1. CH(ads) on O-precovered Mo(110) with an O areal density of 6.2 × 10^14 cm⁻², cell cross-section 1.12 nm^2: rev-vdW-DF2 (remark: this method missed its lab check on clean surfaces) ΔE_form (ref. CH4(g) and H2(g)) 0.52 eV, ΔΔE_ads vs. clean surface (positive = weaker binding) 0.34 eV
2. amorphous InGaZnO4 (cooled at 270 K/ps), Zn atom (bonded to 4 O and 1 H; to 4 O without the defect; 2.10 Å from the defect) at interstitial H (charge -1; as H on metal; nearest metals In at 1.8 Å, Zn at 2.1 Å, In at 2.8 Å, Ga at 3.1 Å and Zn at 3.3 Å): HSE06 on r2SCAN geometries (remark: such values missed their lab check; a learned potential made the glass; usually not the lowest form at this charge; includes a lasting rearrangement of the glass; the sign means little, as η is near 1) C_Q(⁶⁷Zn) -25.6 MHz